{"formula": "Na6LiAl3Ge2O12", "sg": "P1", "case": "gap: HSE06", "xc": "the Bethe-Salpeter equation (on r2SCAN's bands)", "BSE-calculated electron–hole binding energy of the lowest-lying spin-singlet exciton [eV]": 0.744, "energy separation from S1 to the first bright excitonic state [meV]": 0.000, "energy of the first non-dark singlet exciton relative to the lowest singlet [meV]": 0.000, "total oscillator strength density of the lowest-lying bright exciton [per nm³]": 0.17, "oscillator strength of the first bright exciton along its strongest polarization direction [per nm³]": 0.5, "E(S1) − E(T1) [meV]": 68.6}
{"formula": "Zr₅Cd₄", "sg": "P4/mmm", "xc": "DFT (PBEsol)", "V/N [Å³ per atom]": 20.8}
{"formula": "AsPS3", "sg": "P21/c", "xc": "r2SCAN+rVV10", "net spin moment [Bohr magnetons per atom]": 0.00}
{"formula": "Nb₃PdPt₆Au₂ (001) surface", "sg": "Cm", "xc": "DFT (r2SCAN)", "surface energy [J/m^2]": 1.06}
{"formula": "Au₃Ti₈N₆ (0001) surface", "sg": "R3m", "xc": "DFT (r2SCAN)", "surface energy [J/m^2]": 0.96}
{"formula": "AcBi₁₂Sc₁₁O₃₆", "sg": "P1", "xc": "DFT (r2SCAN)", "heat of formation [eV atom⁻¹]": -2.53}
{"formula": "CsLi₂Bi", "sg": "P6₃/mmc", "xc": "r2SCAN+rVV10", "V/N [Å³ per atom]": 33.5}
{"formula": "ZnI₂ (zinc diiodide)", "sg": "P1", "xc": "r2SCAN+rVV10", "V/N [Å³ per atom]": 35.8}
{"formula": "KCuHfS₃", "sg": "Cmcm", "xc": "r2SCAN+rVV10", "shear modulus μ [GPa]": 32, "Young's modulus E [GPa]": 79}
{"formula": "Ag (elemental silver)", "sg": "P3̄m1", "xc": "r2SCAN+rVV10", "theoretical density [g/cm3]": 10.11, "ΔE vs. competing phases [meV per atom]": 77, "cohesion energy [eV atom⁻¹]": 3.09, "total DOS at the Fermi energy [per eV per atom]": 0.26, "measured": "Ag (Fm-3m): cohesive energy 68 kcal/mol (at 0 K); Ag (cubic close-packed, Fm-3m): density 10.5 g/cm³"}
{"formula": "L12 Ni₃Pt", "xc": "DFT (r2SCAN)", "average formation energy E_f for a vacancy set [eV]": 1.36}
{"formula": "NaThPd6", "sg": "P4/mmm", "xc": "DFT (r2SCAN)", "heat of formation [eV atom⁻¹]": -0.57}
{"formula": "NH4Mo3S6·NH3", "sg": "Pm", "xc": "r2SCAN+rVV10", "V/N [Å³ per atom]": 13.3}
{"formula": "PrMnB4", "sg": "I4/mmm", "xc": "DFT (r2SCAN)", "heat of formation [eV atom⁻¹]": -0.50}
{"formula": "U₃V₂O₁₁(SeO₄)₃", "sg": "C2", "xc": "r2SCAN+rVV10", "incompressibility [GPa]": 26}
{"formula": "Zr₈AgAl₂Pb₄N₄", "sg": "Pmm2", "xc": "DFT (r2SCAN)", "heat of formation [eV atom⁻¹]": -0.92}
{"formula": "alphaII-vanadium oxyphosphate", "xc": "the RPA on parting layers (on PBEsol's orbitals, with r2SCAN+D4's spacing and relaxation)", "RPA interlayer binding energy [meV/Å²]": 20.1}
{"formula": "Pr5In2As4", "sg": "I4/mmm", "xc": "DFT (r2SCAN)", "remark": "4f moments left out", "net spin moment [Bohr magnetons per atom]": 0.00}
{"formula": "ZnHfN₂", "sg": "P3m1", "xc": "DFT (r2SCAN)", "r2SCAN electronic dielectric constant": 7.47}
{"formula": "Sc₂ZrN₂ (101̄2) surface", "sg": "P3̄m1", "xc": "r2SCAN+rVV10", "workfunction [eV]": 2.70}
{"formula": "Ba₃Sc₂Te₂O₁₂", "sg": "Pn3̄m", "xc": "DFT (r2SCAN)", "electronic contribution to the dielectric constant": 4.04, "wavenumber of the lowest optical phonon at the Γ point [cm-1]": 95, "highest Γ-point phonon frequency including LO–TO splitting [cm-1]": 766}
{"formula": "CoInTe₂", "sg": "C2", "xc": "r2SCAN+rVV10", "maximum local moment m_max [μB]": 1.82, "μ_0M_s [T]": 0.00, "energy of the lowest non-ferromagnetic order relative to the ferromagnetic state [meV per magnetic atom]": -12}
{"formula": "Hf₂OsSi₂", "sg": "P4/mbm", "xc": "DFT (r2SCAN)", "heat of formation [eV atom⁻¹]": -0.89}
{"formula": "Cu₃As (tricopper arsenide)", "sg": "P6₃/mmc", "xc": "r2SCAN+rVV10", "incompressibility [GPa]": 140}